Computed values

compound  space group  system  method  remark  result
FeSi  Pm-3m  +1% biaxial strain in the (001) plane  DFT-LDA  -  lowest optical phonon frequency at Γ (imaginary shown as negative) 320.0 cm^-1
As1 La1 S1 Sr1  R3m  +3.6% shear, axes [11$\bar{2}$0] and [0001]  r2SCAN meta-GGA  -  lowest optical phonon frequency at Γ (imaginary shown as negative) 90.47 cm^-1; ⟨ε$_{∞}$⟩ 7.529; static refractive index n(0) averaged over directions 2.744
Bi1 In2 S2 Sb1  Cm  uniaxially strained by -2% along [010]  r2SCAN+D3(BJ)  -  lowest optical phonon frequency at Γ (imaginary shown as negative) 43.00 cm^-1
alpha-GeTe  R3m  -0.5% uniaxial strain along [1-100]  DFT (PBEsol)  -  lowest optical phonon frequency at Γ (imaginary shown as negative) 75.25 cm^-1
As1 In2 O8 Ta1  Cmmm  constrained to the Ga$_{2}$TaAsO$_{8}$ lattice  DFT (PBEsol)  -  lowest optical phonon frequency at Γ (imaginary shown as negative) -158.4 cm^-1; ⟨ε$_{∞}$⟩ 4.783; static refractive index n(0) averaged over directions 2.187
TiPtCu  P4/nmm  -  MACE-MPA-0 (machine-learned potential)  -  lowest optical phonon frequency at Γ (imaginary shown as negative) 86.32 cm^-1
YZrSnC  P-3m1  -  HSE06 hybrid DFT  -  lowest optical phonon frequency at Γ (imaginary shown as negative) 58.40 cm^-1
Ag1 Ti1 Zr2  P4/mmm  -  PET-MAD-S 1.6 (machine-learned potential)  doubtful: it relaxed to a cell whose proportions differ from the given one's by over 8%  lowest optical phonon frequency at Γ (imaginary shown as negative) 112.7 cm^-1
B2 Hf2 In1  Cmmm  -  DFT (PBEsol)  -  lowest optical phonon frequency at Γ (imaginary shown as negative) 106.0 cm^-1
alpha-As$_{2}$Te$_{3}$  C2/m  uniaxially strained by -4.5% along [001]  rVV10  -  lowest optical phonon frequency at Γ (imaginary shown as negative) 43.60 cm^-1
CdZn3Se3Te  Pmm2  -  PET-OMat-S (machine-learned potential)  -  lowest optical phonon frequency at Γ (imaginary shown as negative) 45.41 cm^-1
Au1 Sn1 Y1  P6$_{3}$mc  -  r2SCAN meta-GGA  -  lowest optical phonon frequency at Γ (imaginary shown as negative) 63.08 cm^-1